DFT results

Calculations on the reaction GeCl2(g) + Cl* → GeCl3* (insertion in a surface bond) at a surface Si atom on Cl:Si(111) surface (cell area 1.15 nm²) with r²SCAN+rVV10 (remark: not checked against measurements) yield an energy change on reactant adsorption (adsorbed minus separated) of -0.32 eV and a reaction energy ΔE (separated reactants → product) of 0.39 eV.

Calculations on the etch step *Hf + *OH + HBr(g) → *Hf-Br + H2O(g) (HBr turning OH into H2O; once the site has reacted with 1 HBr) on bare a-HfO₂ (1.19 nm² supercell) with ωB97M-V//r²SCAN+rVV10 (remark: not checked against measurements; one patch of a glass that a learned potential made) yield an energy of adsorption before the reaction step (negative if bound) of -0.68 eV, a reaction energy ΔE = E(separated products) − E(separated reactants) of 0.86 eV, a reaction energy from the separated reactants to the separated products, at the best site found of 0.40 eV and an energy change from the separated reactants to the products as adsorbed, desorption not included of 0.07 eV.

With r²SCAN+rVV10, we obtain for the etch step (*O)3SiF + HCl(g) → (*O)2SiClF + *OH (HCl breaking the Si-O back bond) on α-cristobalite SiO2(101) with 4.9 F per nm² (1.63 nm² cell) (remark: not checked against measurements) an energy change on adsorption of the intact reactant (negative if bound) of -0.21 eV, a product energy relative to the separated reactants of 0.73 eV and a reaction energy E_rxn of product formation at the best site located, referenced to infinitely separated reactants of 0.13 eV.

Calculations on the reaction OH* + aniline → NHPh* + H2O (surface group's replacement) on (0001)-oriented α-Al₂O₃ with a hydroxylated surface, 15.3 bridge-bonded OH per nm² (1.37 nm² supercell) with RPBE//r²SCAN+rVV10 (remark: not checked against measurements) yield an energy of adsorption before reaction, with negative values for bound states of 0.18 eV and a reaction energy at the most stable site found, from separated reactants to separated products of 1.44 eV.